1. Er6PtBr10 [P-1, no. 2]: r2SCAN+rVV10 E_form -1.87 eV per atom
2. NaLaTi3Bi5 [C2/m, no. 12]: r2SCAN+rVV10 average volume per atom 26.3 Å³ per atom
3. RbPb12MoS14 [R-3, no. 148]: r2SCAN+rVV10 E_form -0.69 eV per atom
4. MgCdSe2 [P-4m2, no. 115], (112)-oriented surface: r2SCAN+rVV10 IP 6.29 eV
5. Pd5Pb3 [Pmmn, no. 59]: r²SCAN energy relative to the most stable decomposition products 19 meV per atom
6. Ba19Se21 [P-1]: r2SCAN+rVV10 K_0 37 GPa
7. MnIr4Ga3 [Fd-3m, no. 227]: r²SCAN magnetization M 0.57 μ_B/atom
8. MnP-type tungsten monophosphide: LDA K_0 251 GPa
9. La7Rh6 [P63/m, no. 176], (11-20)-oriented surface: r²SCAN E_vac − E_F 2.54 eV
10. HgBe2Te3 [I-4m2, no. 119]: r²SCAN average volume per atom 26.5 Å³ per atom
11. Tl4PbU3O12 [Im-3m, no. 229], N_O: the study of a defect (r2SCAN, against HSE06's band edges) formation energy of the defect with the Fermi level at mid-gap, under growth conditions that favour it 3.59 eV
12. InSiAsO6 [P312, no. 149]: r²SCAN ε_∞ (r2SCAN) 3.68
13. B2 ScCd [Pm-3m], neutral Sc vacancy, Sc-rich: r²SCAN formation energy E_f 1.69 eV
14. CaMgS2 [I41/amd, no. 141]: r²SCAN average volume per atom 20.5 Å³ per atom
15. LiZnBe3AsTe3 [P3m1, no. 156], (11-20)-oriented surface: r²SCAN surface energy γ 0.42 J/m²
16. ScGa3N4 [Cmc21, no. 36]: HSE average volume per atom 12.1 Å³ per atom